First-principles data

When a free-standing 2D crystal of PtTeCl2 [P-1] (1 layer thick) is calculated with r2SCAN, the EA is 5.39 eV.

We ran PBEsol+D3(BJ) on a slab cut parallel to the (010) plane of K2NaGaAs2 (thickness of about 7 Å, with substitution of the outermost K by Rb) and found that its EA is 1.29 eV.

When a (010) slab of Pb6Se5Te [C2/m] (d_slab = 13.1 Å) is calculated with PBEsol, the EA is 3.89 eV.

We ran HSE06 on a (100) slab of Sr2AlBiO6 [I4/m] (d_slab = 5.6 Å) and found that its EA is 3.53 eV.

We ran HSE06 on the (100) surface of Ca2PtO4 [Pbam] (14.3 Å film) and found that its EA is 3.60 eV.

We ran HSE06 on the (100) surface of In2Ga3Sb5 [I-4m2] (4.4 Å film) and found that its EA is 3.78 eV.

When a free-standing 2D crystal of zirconium tungstate (ZrW2O8) [P-3m1] (1 layer thick) is calculated with HSE12s+SOC, the EA is 5.32 eV.

We ran optB88-vdW on a sheet of HfPt2S6 [R-3] (2 layers) and found that its EA is 4.82 eV.

We ran optPBE-vdW on a (111) slab of Rb2ReBr6 [Fm-3m] (d_slab = 12.1 Å) (remark: not the ground state) and found that its EA is 4.50 eV.

We ran MS-PBEl on the (010) surface of B5PAs2Sb2 [Imm2] (6.9 Å film) and found that its EA is 4.52 eV.

When a (100) slab of SrScSn [P4/nmm] (d_slab = 9.5 Å) is calculated with r2SCAN, the EA is 2.95 eV.

When a (010) slab of Ga2NP [Cm] (d_slab = 7.0 Å) is calculated with r²SCAN+rVV10, the EA is 4.11 eV.